First-principles data

formula & symmetry & case & functional & remark & work function Φ [eV] \\
\hline
BiKPb & No. 186 & (11-20)-oriented surface, d_slab = 9.3 Å & BEEF-vdW & doubtful & 2.56 \\
Cr3W & - & (110) thin film, thickness t ≈ 8 Å & PBEsol & - & 4.90 \\
NbW4Mo & C2/m & (100) surface, 7.8 Å film & HSE06 & - & 4.40 \\
GeRhZr & No. 62 & (010)-oriented surface, d_slab = 4.0 Å & LDA & - & 4.69 \\